Calculated properties

| Crystal | Symmetry | System | Theory | Remark | Formation enthalpy [eV] |
|---|---|---|---|---|---|
| Ni3Sb | Pm-3n, #223 | neutral O_i, 32-atom cell, Sb-rich growth conditions | r2SCAN+rVV10 | - | -0.31 |
| Ga6AlP5As2 | Cm, #8 | neutral V_As (site 1 of 2), 42-atom host supercell, chemical potentials taken from the elemental phases | optPBE-vdW | doubtful: it includes the strain energy of another functional's geometry | 2.92 |
| YTi2Fe9 | R-3m, #166 | neutral V_Fe (12-fold site), 36-atom host supercell, chemical potentials taken from the elemental phases | GGA-PBEsol | doubtful: it relaxed to a cell whose proportions differ from the given one's by over 8% | 1.38 |
| SrCa3Zn | Cm, #8 | neutral V_Ca (site 3 of 6), 30-atom host supercell, chemical potentials taken from the elemental phases | PET-OMAD-S (machine-learned potential) | - | 0.81 |
| RhPdIn2 | P4/mmm, #123 | neutral C_i, 32-atom host supercell, chemical potentials taken from the elemental phases | PET-OMat-S (machine-learned potential) | - | 3.22 |
| Ca3Ni2Zn2Sb4 | P-3m1, #164 | neutral V_Ni, 33-atom host supercell, chemical potentials taken from the elemental phases | PET-OMat-S (machine-learned potential) | - | 0.23 |
| MoReS4 | - | neutral V_Mo (site 1 of 2) in a sheet, 36-atom host supercell, chemical potentials taken from the elemental phases | HSE | doubtful: it includes the strain energy of another functional's geometry | 5.58 |
| Ca5Mg | P-6m2 | neutral H interstitial, 24-atom cell, Mg-rich | r²SCAN | - | -0.95 |